PBEsol on HSE06 geometries run on 4H-silicon carbide in #186, hydrogen interstitial defect (H_i), 4H polytype, charge 0, spin 1/2, about C3v symmetry, nucleus: Si with 4 C at 1.88 to 1.89 Å, 3.95 Å from the atom with the most spin, mean of 3 alike (remark: this charge is never the stable one) finished: integrated spin magnetization in the atom's Voronoi volume = 0.018 electrons
PBEsol on HSE06 geometries run on diamond cubic silicon, substitutional molybdenum (Mo_Si), charge -1, spin 1/2, about D2d symmetry, nucleus: Mo with 4 Si at 2.41 Å, part of the defect and with the most spin finished: integrated spin magnetization in the atom's Voronoi volume = 0.838 electrons
DD-PBE0 on HSE06 geometries run on β-silicon nitride in #176, complex formed by oxygen at the nitrogen position and phosphorus at the silicon position (O_N–P_Si), charge -1, spin 1/2, on the N site with 3 Si at a mean 1.73 Å, about C1 symmetry, nucleus: Si with 4 N at 1.73 to 1.75 Å, 2.88 Å from the atom with the most spin (remark: this charge is never the stable one) finished: integrated spin magnetization in the atom's Voronoi volume = 0.016 electrons
r2SCAN on HSE06 geometries run on monoclinic HfO2 in P21/c, interstitial Ti, charge +1, spin 1/2, about Ci symmetry, nucleus: Hf with 7 O at 2.03 to 2.24 Å, 3.3 Å from the atom with the most spin, mean of 2 alike finished: integrated spin magnetization in the atom's Voronoi volume = 0.001 electrons
r2SCAN on HSE06 geometries run on alpha-quartz SiO2 in P3221, interstitial F next to interstitial H, charge +1, spin 1/2, about C1 symmetry, nucleus: F with 1 Si at 1.63 Å, part of the defect, 2.08 Å from the atom with the most spin (remark: HSE06, which gave the structure, may spread the hole too far) finished: integrated spin magnetization in the atom's Voronoi volume = 0.148 electrons
HSE06 hybrid DFT run on zincblende GeSi, germanium self-interstitial (Ge_i), an ordered alloy, charge +1, spin 1/2, about Cs symmetry, nucleus: Ge with 3 Si at 2.39 to 2.42 Å and 1 Ge at 2.48 Å, 3.19 Å from the atom with the most spin (remark: this charge is never the stable one) finished: integrated spin magnetization in the atom's Voronoi volume = 0.029 electrons, s contribution to the site's PAW-sphere spin magnetisation = 0.005 electrons, p-orbital spin population in the atom's PAW sphere = 0.009 electrons, atomic d spin population ρ_d (PAW sphere) = 0.002 electrons